First-principles data

cubic indium nitride in F-43m, #216, +2.25% shear deformation between [110] and [001]
functional: GFN1-xTB (tight binding)
energy relative to the unstrained cell: 0.839 meV/atom
shear stress: 0.805 GPa